Compound, Symmetry, Theory, Result
Hf2GaBi3, P-4m2, r2SCAN, elastic constant (C11) 142 GPa; elastic constant (C12) 64.0 GPa; elastic constant (C13) 50.6 GPa; elastic constant (C33) 164 GPa; elastic constant (C44) 45.1 GPa; elastic constant (C66) 81.6 GPa
CrPSe3S, C2/m, r2SCAN+rVV10, hole mass (along b) 0.50 m_e; hole mass (normal to the bc plane) 1.3 m_e; hole mass (along c) 25 m_e
C2H8CdCl3N, P2_1/c, r2SCAN+rVV10 shifted to the HSE06 gap, refractive index at 589 nm (perpendicular to the bc plane) 1.70; refractive index at 589 nm (along b) 1.71; refractive index at 589 nm (along c) 1.73
RbK3Na2As2, P3m1, r2SCAN+rVV10, distance to the next valence band 0.00 eV